Computed values

Formula & Symmetry & Method & Maximum on-site magnetic moment [μ_B] & Volume magnetization μ0M [T] & Magnitude of the spin polarization at the Fermi level [%] & Energetic preference for ferromagnetism over the lowest-lying alternative ordering [meV per magnetic atom] \\
\hline
Sc6FeCu5 & Immm & r²SCAN & 1.62 & 0.00 & 0.00 & -13 \\